Computed values

NaInSnF6 in P312, trigonal, +1% biaxial strain in the (0001) plane
functional: DFT-PBEsol
remark: without LO-TO splitting
highest Γ-point phonon frequency: 517 1/cm

MgIn2HfO6 in R3, rhombohedral
functional: DFT (LDA)
remark: doubtful: it includes the strain energy of another functional's geometry
ΔHf: -2.66 eV/atom

Pd3O4 in Cmmm
functional: SevenNet-0 (machine-learned potential)
remark: doubtful: it relaxed to a cell whose proportions differ from the given one's by over 8%
maximum zone-centre vibrational frequency of the computational cell: 425.3 1/cm

Al4BAs3Sb2 in R3m, rhombohedral
functional: DFT (LDA)
remark: doubtful: it includes the strain energy of another functional's geometry
ΔHf: -0.02 eV/atom

LaInF6 in Fm-3m, cubic, -1% biaxial strain in the (001) plane
functional: vdW-DF3-opt1
wavenumber of the lowest-lying optical phonon at the Brillouin zone centre (negative if imaginary): -65.20 1/cm

Sc2HfN2 in Immm, orthorhombic
functional: DFT-r2SCAN
remark: doubtful: two programs disagree under PBEsol
unit-cell parameter c: 9.725 angstrom

ordered CdS0.75Te0.25 in Pm, monoclinic
functional: DFT-r2SCAN
me*: 0.14 m₀

InBPSb in R3m, rhombohedral
functional: B1WC
computed band gap Eg: 1.18 eV

Cu2CdGeSe3S in P1, triclinic
functional: DFT-r2SCAN
avg. distance from S to its 4 NNs: 2.346 angstrom

TeAsBr in P3m1, trigonal
functional: BEEF-vdW
elastic constant C33: 8.74 GPa
elastic constant C44: 4.11 GPa
Poisson's ratio νH in the Hill approximation: 0.206

TiS2 in P4_2/mnm, tetragonal
functional: LDA+U
remark: without LO-TO splitting
highest Γ-point phonon frequency: 405 1/cm

MgVGe in P4/nmm, tetragonal
functional: DFT-r2SCAN
length of lattice vector a: 3.828 angstrom
unit-cell parameter c: 6.803 angstrom
crystallographic density Dx: 4.928 g/cc
average nearest-neighbour interatomic distance: 2.637 angstrom

BiSbSe3 in R3m, rhombohedral, at 3 GPa
functional: DFT-r2SCAN
remark: doubtful: the gap is so narrow that the bands may be crossed or inverted
computed band gap Eg: 0.12 eV

SrCaMgPSb in Cmc2_1, orthorhombic
functional: DFT-PBEsol
θD from elastic constants: 293.8 K

Na2AsPS4 in P1, triclinic, +2% uniaxial strain along [001]
functional: DFT-r2SCAN
longest As–X distance (X = first-shell neighbor): 2.353 angstrom

La3In2 in I4/mmm, tetragonal
functional: AM05
cell volume per atom: 30.4 A^3/atom